Simulation summary

- low-density amorphous InGaZnO₄ (4.75 g/cm³), Zn atom (neighbours O at 1.82, 1.89 and 2.06 Å; nearest metal Ga at 2.97 Å; 1.95 Å from the defect) at an O vacancy (charge +2; the missing O was bonded to 1 In, 1 Ga and 2 Zn; nearest metals Zn at 2.0 Å, Ga at 2.1 Å, Zn at 2.1 Å, In at 2.9 Å and Zn at 3.1 Å): HSE06 ΔSCF on r²SCAN geometries (remark: not checked against measurements; a learned potential made the glass; without the cell's charged background, about 0.2 eV higher per unit of positive charge) Zn 2p XPS binding energy shift vs. the mean over Zn atoms in the defect-free film 1.38 eV
- zinc-blende gallium arsenide, Va_Ga, net spin 1 μB at charge -2 and 0 μB at charge -3: DD-r²SCAN (remark: from an extrapolated curve; such values missed their lab check) E_rel (q = -2, from the q = -3 geometry) 0.15 eV, Huang–Rhys factor S for relaxation in charge state -2 from the geometry of charge state -3 12
- Si(001) surface with a 2×1 surface unit cell and H termination, reaction SiH4(g) + H* → SiH3* + H2(g) (exchange with a surface group; the two bonds swap partners) at a surface Ge atom next to Ge, 2.36 nm² cell: HSE06-D3(BJ)//r²SCAN+rVV10 (remark: not checked against measurements) activation barrier relative to the adsorbed state 2.34 eV, TS energy vs. separated reactants 2.04 eV, activation energy of the reverse reaction starting from the adsorbed products 2.47 eV, overall activation energy, largest rise from any state to a later one, with desorption included 2.34 eV
- unimolecular decomposition of AuH⁻ to Au and H⁻ in vacuum: ωB97M-V//ωB97X-D3(BJ) (remark: not checked against measurements) dissociation energy at 0 K 2.86 eV